DFT results

crystal  space group  system  theory  calculated band gap [eV]
ZrVCu2Ga4 intermetallic  P4mm, no. 99  uniaxially strained by -1.5% along [100]  HSE06  0.00